formula	symmetry	theory	remark	orientationally averaged effective hole mass (harmonic average) [m_0]
RbMg3ZnPAs2	Pmm2	PBEsol	doubtful	0.539